Within rev-vdW-DF2, the saddle point for F migration into the Al-terminated (110) surface of Al3Ti (the most weakly bound atom of an adsorbed layer of 5.7 F atoms/nm² (4 per cell), with the others left on the surface, between its most stable site up to 2.15 Å deep and that 2.15 to 5 Å deep) is found to have a vibrational frequency of F in the fixed host (lower of two modes across the path) of 196 cm⁻¹ and a vibrational frequency of F in the fixed host (higher of two modes across the path) of 511 cm⁻¹. Within rev-vdW-DF2, atomic fluorine adsorbed on the silicon-terminated (10-12) surface of TaSi2 (the most weakly bound atom of an adsorbed layer of 9.8 F atoms/nm² (10 per cell), with the others left on the surface, most stable site) (remark: the layer reconstructs the surface, and other reconstructions may be lower; metastable, as a structure with a displaced host atom lies lower) is found to have a vibrational frequency of F in the fixed host (lowest of three modes) of 182 cm⁻¹, a vibrational frequency of F in the fixed host (middle of three modes) of 300 cm⁻¹ and a vibrational frequency of F in the fixed host (highest of three modes) of 420 cm⁻¹.